{"compound": "triclinic C9H9N3O4", "space_group": "P-1", "method": "r2SCAN+rVV10", "minimum C–H interatomic distance [Å]": 1.08, "minimum C–N interatomic distance [Å]": 1.15, "minimum C–O interatomic distance [Å]": 1.22, "distance between nearest nitrogen atoms [Å]": 1.32}
{"compound": "monoclinic HfPN3", "space_group": "C2/c", "method": "DFT (r2SCAN)", "minimum P–N interatomic distance [Å]": 1.59, "minimum Hf–N interatomic distance [Å]": 2.04}
{"compound": "cubic Zr-Ti-Co compound ZrTiCo4", "space_group": "F-43m", "method": "DFT (r2SCAN)", "distance between nearest cobalt atoms [Å]": 2.41, "minimum Ti–Co interatomic distance [Å]": 2.83, "minimum Zr–Co interatomic distance [Å]": 2.83}
{"compound": "nitronium nitrate (N2O5)", "space_group": "P6_3/mmc", "method": "r2SCAN+rVV10", "minimum N–O interatomic distance [Å]": 1.12}